r2SCAN+rVV10 run on K₄Y₃UTe₈ in #166 finished: enthalpy of formation = -1.6 eV per atom
DFT (r2SCAN) run on Au₄In₂Sn in #166 finished: enthalpy of formation = -0.1 eV per atom
DFT (r2SCAN) run on Ba2GdO4 in I4/mmm finished: bulk modulus B = 89 GPa
DFT (r2SCAN) run on Y₂PdGa in #123 finished: enthalpy of formation = -0.8 eV per atom
r2SCAN+rVV10 shifted to the HSE06 gap run on K2Au2NpSe4 in C2/m finished: long-wavelength limit of the optical refractive index n_∞ = 2.75, electronic part of the relative permittivity (ε_el) = 7.58, index of refraction at 589 nm = 3.14, long-wavelength Δn = 0.352, birefringence at 589 nm = 0.822, absorption threshold for vertical transitions at α = 1 μm⁻¹ = 1.24 eV
DFT (r2SCAN) run on B19 MoIr in #51 finished: free-carrier plasma frequency = 6.85 eV, rms electron group velocity at E_F = 6.38 ×10⁵ m/s, ρ_0 × λ = 7.03 ×10⁻¹⁶ Ω m², minimum plasma energy ħω_p = 6.56 eV, maximum plasma frequency = 7.34 eV, ρ_0λ along the best axis = 5.94 ×10⁻¹⁶ Ω m²
DFT (r2SCAN) run on Mg₂TaAlB₈ in #191 finished: distance between nearest boron atoms = 1.75 Å, NN Al–B separation = 2.36 Å, NN Ta–B separation = 2.44 Å, NN Mg–B separation = 2.49 Å
r2SCAN+rVV10 run on C₁₂H₉ClN₂O₂Ru in #2 finished: energy separation between the two highest valence bands = 0.00 eV
r2SCAN+U run on NbV₂O₇ in #205 finished: bulk modulus B = 86 GPa
DFT (r2SCAN) run on MgIn6Ga2 in Immm finished: EFG V_zz (Mg) = 1.29 ×10²¹ V/m², EFG asymmetry (Mg) = 0.23, absolute value of the nuclear quadrupole coupling constant of magnesium = 6.19 MHz, highest Mg NQR frequency = 1.84 MHz, EFG V_zz (Ga) = -3.01 ×10²¹ V/m², EFG asymmetry (Ga) = 0.27
DFT (r2SCAN) run on V₅CrMn₄ in #123 (remark: metallic, and in good metals electrons carry most of the heat) finished: K/G = 1.14, longitudinal speed of sound = 5.60 km s⁻¹, sound velocity v_T (shear mode) = 3.56 km s⁻¹, Debye sound velocity v_D = 3.92 km s⁻¹, Debye temperature = 496 K, amorphous limit of the lattice thermal conductivity = 1.3 W m⁻¹ K⁻¹
DFT (r2SCAN) run on TaWC in #156 finished: average volume of tantalum atoms by Bader partitioning = 13.4 Å^3, average volume of tungsten atoms by Bader partitioning = 15.8 Å^3, average volume of carbon atoms by Bader partitioning = 10.0 Å^3
DFT (r2SCAN) run on Zr₆Zn₂₃As in #225 finished: reflectivity (450 nm) = 52 %, reflectivity (550 nm) = 52 %, reflectivity (633 nm) = 53 %, reflectivity (650 nm) = 54 %
DFT (r2SCAN) run on CaScRh4 in F-43m (remark: metallic, and in good metals electrons carry most of the heat) finished: K/G = 2.56, longitudinal speed of sound = 5.49 km s⁻¹, sound velocity v_T (shear mode) = 2.78 km s⁻¹, Debye sound velocity v_D = 3.12 km s⁻¹, Debye temperature = 363 K, amorphous limit of the lattice thermal conductivity = 0.94 W m⁻¹ K⁻¹
DFT (r2SCAN) run on Cu₃Ag in #129 finished: volume-normalised absorption cross-section of a small spherical particle in water over 400–700 nm = 29 μm²/μm³, volume-normalised absorption cross-section of a small spherical particle in water over 700–1350 nm = 1.1 μm²/μm³
DFT (r2SCAN) run on K₂(H₆TeO₆)(NO₃)₂·2H₂O in #14 finished: convex hull distance ΔE_hull = 0.0 meV/atom, cohesion energy = 3.69 eV per atom, density ρ = 2.44 g cm⁻³, spin-orbit-corrected formation energy per atom = -1.041 eV per atom
DFT (r2SCAN) run on BaAu₂As₂ in #12 finished: interband part of Im ε(ω) at a photon energy of 3 eV = 14, interband part of Im ε(ω) at a photon energy of 5 eV = 6.6
r2SCAN+rVV10 run on Rb₂Cu₂MnTe₄ in #12 finished: ρλ product along the least favorable axis = 190 ×10⁻¹⁶ Ω m², current spin polarisation P = 34 %
DFT (r2SCAN) run on BaPdSnSi₂ in #107 finished: absolute value of the nuclear quadrupole coupling constant of palladium = 17.6 MHz, highest Pd NQR frequency = 5.28 MHz, EFG V_zz (Sn) = -5.89 ×10²¹ V/m², EFG asymmetry (Sn) = 0.00, EFG V_zz (Si) = 4.14 ×10²¹ V/m², EFG asymmetry (Si) = 0.25
DFT (r2SCAN) run on BiMgO₂F in #11 finished: volume per atom = 15 Å³ per atom
DFT (r2SCAN) run on Ba₂Cd(OH)₆ in #14 finished: EFG V_zz (Ba) = -4.11 ×10²¹ V/m², EFG asymmetry (Ba) = 0.89, absolute value of the nuclear quadrupole coupling constant of barium = 23.5 MHz, highest Ba NQR frequency = 13.2 MHz, EFG V_zz (Cd) = 10.8 ×10²¹ V/m², EFG asymmetry (Cd) = 0.43
r2SCAN+U run on AlVAsO₆ in #102 finished: largest sphere-integrated spin magnetisation = 0.81 Bohr magnetons, avg. spin splitting (VBM − 1 eV to VBM) = 0.017 eV, mean spin-splitting energy over the first 1 eV of the unoccupied bands = 0.064 eV, energy by which the best altermagnetic configuration is favored over the best non-altermagnetic one = 1.7 meV per magnetic atom
DFT (r2SCAN) run on LaIrGe₂Si in #107 finished: elastic tensor component C11 = 207 GPa, elastic tensor component C12 = 60.5 GPa, elastic tensor component C13 = 78.7 GPa, elastic tensor component C33 = 194 GPa, elastic tensor component C44 = 59.8 GPa, elastic tensor component C66 = 57.5 GPa
r2SCAN with spin–orbit coupling run on Cu2CdGeSeS3 in Cm finished: valence-band spin splitting Δ_v = 5 meV, valence-band spin-splitting constant = 0.29 eV Å, conduction-band spin splitting Δ_c = 2 meV, spin-splitting parameter α of the conduction band = 0.25 eV Å